* α-quartz silica [P3221, no. 154], substitutional erbium impurity at the silicon site (Er(Si)), each chemical potential set to the energy per atom of the pure element: HSE06 (remark: the guest's 4f shell is frozen; not checked against measurements) energy of defect formation with the Fermi level at the gap centre 1.24 eV, thermodynamically stable charge state at E_F = E_VBM + E_g/2 -1 e, energy of formation for net charge -1 with the electron chemical potential at the VBM 5.15 eV
* alpha-As2Te3 [C2/m], Hf on As's site, on the 4i site with 6 Te neighbours at a mean 2.87 Å, with the pure elements as reservoirs: HSE06 (remark: a hybrid suits this metal reservoir poorly; not checked against measurements) energy of defect formation with the Fermi level at the gap centre -2.71 eV, thermodynamically stable charge state at E_F = E_VBM + E_g/2 1 e, energy of formation for net charge +1 with the electron chemical potential at the VBM -3.09 eV
* zinc-blende Ge0.5Si0.5 [F-43m, no. 216], substitutional boron impurity at the silicon site (B(Si)), each chemical potential set to the energy per atom of the pure element: rev-vdW-DF2 with HSE06 band edges (remark: not checked against measurements) energy of defect formation with the Fermi level at the gap centre 0.46 eV, thermodynamically stable charge state at E_F = E_VBM + E_g/2 -1 e
* arsenic triselenide [C2/m, no. 12], substitutional lanthanum impurity at the arsenic site (La(As)), 4i site, CN = 3 (Se), d_avg = 2.47 Å, each μ equal to that of the pure element: rev-vdW-DF2 with HSE06 band edges (remark: not checked against measurements) energy of defect formation with the Fermi level at the gap centre -3.98 eV, thermodynamically stable charge state at E_F = E_VBM + E_g/2 0.00 e
* ordered Ge0.25Si0.75 [P-4m2, no. 115], substitutional copper impurity at the germanium site (Cu(Ge)), ordered structure, atoms exchanged with the bulk elements: r2SCAN with HSE06 band edges (remark: not checked against measurements) energy of defect formation with the Fermi level at the gap centre 2.29 eV, thermodynamically stable charge state at E_F = E_VBM + E_g/2 0.00 e
* indium gallium zinc oxide [R3m, no. 160], substitutional cerium impurity at the indium site (Ce(In)), each chemical potential set to the energy per atom of the pure element: HSE06 (remark: a hybrid suits this metal reservoir poorly; not checked against measurements) energy of defect formation with the Fermi level at the gap centre -5.92 eV, thermodynamically stable charge state at E_F = E_VBM + E_g/2 1 e, energy of formation for net charge +1 with the electron chemical potential at the VBM -7.44 eV, energy of formation for net charge 0 with the electron chemical potential at the VBM -4.74 eV
* HfO2 [P42/nmc], interstitial C, with the pure elements as reservoirs: rev-vdW-DF2 with HSE06 band edges (remark: a lower state may be missing; not checked against measurements) energy of defect formation with the Fermi level at the gap centre 4.32 eV, thermodynamically stable charge state at E_F = E_VBM + E_g/2 4 e
* zinc-blende gallium arsenide, substitutional sodium impurity at the gallium site (Na(Ga)), each chemical potential set to the energy per atom of the pure element: HSE06 (remark: not checked against measurements) energy of defect formation with the Fermi level at the gap centre 2.44 eV, thermodynamically stable charge state at E_F = E_VBM + E_g/2 -1 e, energy of formation for net charge 0 with the electron chemical potential at the VBM 2.82 eV, energy of formation for net charge -1 with the electron chemical potential at the VBM 3.11 eV, energy of formation for net charge -2 with the electron chemical potential at the VBM 3.81 eV
* zinc-blende InAs [F-43m], interstitial Pd, with the pure elements as reservoirs: HSE06 (remark: a lower state may be missing; a hybrid suits this metal reservoir poorly; not checked against measurements) energy of defect formation with the Fermi level at the gap centre 0.48 eV, thermodynamically stable charge state at E_F = E_VBM + E_g/2 0.00 e, energy of formation for net charge +1 with the electron chemical potential at the VBM 0.41 eV, energy of formation for net charge 0 with the electron chemical potential at the VBM 0.48 eV
* hexagonal indium nitride, interstitial tantalum (Ta(i)), each chemical potential set to the energy per atom of the pure element: r2SCAN with HSE06 band edges (remark: an unsure finite-size correction; a lower state may be missing; not checked against measurements) energy of defect formation with the Fermi level at the gap centre -1.28 eV, thermodynamically stable charge state at E_F = E_VBM + E_g/2 5 e
* B-tantalum pentoxide, substitutional phosphorus impurity at the oxygen site (P(O)), site 8f (2 Ta, ⟨d⟩ = 1.92 Å), chemical potentials of the pure elements: HSE06 (remark: a lower state may be missing; an unsure finite-size correction; not checked against measurements) energy of defect formation with the Fermi level at the gap centre 0.66 eV, thermodynamically stable charge state at E_F = E_VBM + E_g/2 7 e, energy of formation for net charge +7 with the electron chemical potential at the VBM -16.00 eV
* zinc-blende indium phosphide [F-43m, no. 216], substitutional tantalum impurity at the indium site (Ta(In)), each chemical potential set to the energy per atom of the pure element: HSE06 (remark: a hybrid suits this metal reservoir poorly; not checked against measurements) energy of defect formation with the Fermi level at the gap centre 1.22 eV, thermodynamically stable charge state at E_F = E_VBM + E_g/2 1 e, energy of formation for net charge +2 with the electron chemical potential at the VBM 0.02 eV, energy of formation for net charge +1 with the electron chemical potential at the VBM 0.52 eV, energy of formation for net charge 0 with the electron chemical potential at the VBM 1.43 eV
* α-quartz germanium dioxide [P3121, no. 152], substitutional iron impurity at the germanium site (Fe(Ge)), each chemical potential set to the energy per atom of the pure element: rev-vdW-DF2 with HSE06 band edges (remark: not checked against measurements) energy of defect formation with the Fermi level at the gap centre 2.25 eV, thermodynamically stable charge state at E_F = E_VBM + E_g/2 0.00 e
* zinc-blende cadmium sulfide, interstitial arsenic (As(i)), each chemical potential set to the energy per atom of the pure element: r2SCAN with HSE06 band edges (remark: a lower state may be missing; not checked against measurements) energy of defect formation with the Fermi level at the gap centre 2.57 eV, thermodynamically stable charge state at E_F = E_VBM + E_g/2 1 e
* zinc-blende AlP [F-43m], As on P's site, with the pure elements as reservoirs: rev-vdW-DF2 with HSE06 band edges (remark: not checked against measurements) energy of defect formation with the Fermi level at the gap centre 0.34 eV, thermodynamically stable charge state at E_F = E_VBM + E_g/2 0.00 e
* cubic SrTiO3 [Pm-3m], interstitial Co, with the pure elements as reservoirs: HSE06 (remark: a lower state may be missing; a hybrid suits this metal reservoir poorly; not checked against measurements) energy of defect formation with the Fermi level at the gap centre 0.83 eV, thermodynamically stable charge state at E_F = E_VBM + E_g/2 2 e, energy of formation for net charge +3 with the electron chemical potential at the VBM -3.95 eV, energy of formation for net charge +2 with the electron chemical potential at the VBM -2.50 eV, energy of formation for net charge +1 with the electron chemical potential at the VBM 0.41 eV